Simulation summary

| Compound | Space group | Theory | Optical reflectivity R at 450 nm [%] | Optical reflectivity R at 550 nm [%] | Optical reflectivity R at 633 nm [%] | Optical reflectivity R at 650 nm [%] |
|---|---|---|---|---|---|---|
| Hf-Rh-Cu-Ga compound HfRhCuGa | #216 | DFT-r2SCAN | 45 | 34 | 43 | 45 |